{"formula": "oxygen vacancy complexed with fluorine in the vicinity of the interface of amorphous Al2O3 with bixbyite-type In2O3(001)", "case": "0.1 Å into the amorphous Al2O3 from interface 1", "xc": "HSE06", "remark": "one site in one model; a nearby site is lower; a lower state of another sort isn't counted; a lower structure may be missing; not checked against measurements", "binding energy (positive if bound) relative to interstitial F 5.2 Å into the amorphous Al2O3 (Fermi level at the VBM of bixbyite In2O3) [eV]": 0.40, "binding energy (positive if bound) relative to interstitial F 5.2 Å into the amorphous Al2O3 (Fermi level at mid-gap of bixbyite In2O3) [eV]": 1.75, "binding energy (positive if bound) relative to interstitial F 5.2 Å into the amorphous Al2O3 (Fermi level at the CBM of bixbyite In2O3) [eV]": 1.75}
{"formula": "O vacancy with added F near the interface of Al2O3 on Al0.25Ga0.75N(0001)", "case": "0.8 Å into the amorphous Al2O3 from interface 1, the Ga face, (0001), of Al0.25Ga0.75N against Al2O3", "xc": "HSE06", "remark": "one site in one model; a nearby site is lower; a lower state of another sort isn't counted; a lower structure may be missing; not checked against measurements", "binding energy (positive if bound) relative to interstitial F 5.2 Å into the amorphous Al2O3 (Fermi level at the VBM of Al0.25Ga0.75N) [eV]": 2.24, "binding energy (positive if bound) relative to interstitial F 5.2 Å into the amorphous Al2O3 (Fermi level at mid-gap of Al0.25Ga0.75N) [eV]": 2.24}